Formula & System & Theory & Remark & I 3d5/2 BE (vs. E$_{vac}$ of the adsorbate-free surface, one-point calibration to experiment) [eV] \\
\hline
bare alpha-Al$_2$O$_3$ (0001) & I atom (bonded to Ti, and to Al of the surface; I-Ti 3.14 Å, I-surface Al 2.61 Å; one of 2 alike) of intact adsorbed TiI4, adsorbate coverage of 0.73 per nm² & HSE06 ΔSCF on r2SCAN+rVV10 geometries & its lab check passed, but had no case like this; partly dissociated, with a bond stretched by over 18%; at best metastable, as a reacted form is lower & 624.51 \\
Si0.5Ge0.5(100), with OH on each dimer's Si and H on its Ge, on alternate sides of the row & I atom (bonded to Si of the surface) of reacted SiH2I2 (split into H2ISi (on Ge) and I (on Si)), coverage 0.82 per nm² & PBEsol ΔSCF on r2SCAN+rVV10 geometries & its lab check passed, but had no case like this; one random arrangement of the alloy; other products may be lower & 624.19 \\